DFT results

trigonal MgGe2HfO5 in P3m1; rVV10; mean atomic volume 15.3 Å³ per atom
monoclinic Na4AuCuP2 in C2/m; GGA-PBE; calculated lowest direct bandgap 0.567 eV
trigonal Y3C2Br in P-3m1, -0.75% biaxial strain in the (0001) plane; PET-OMat-S (machine-learned potential); mean atomic volume 19.6 Å³ per atom
tetragonal YbNb2O6 in P4/mmm; LAK (remark: doubtful: it includes the strain energy of another functional's geometry); E_form -3.08 eV/atom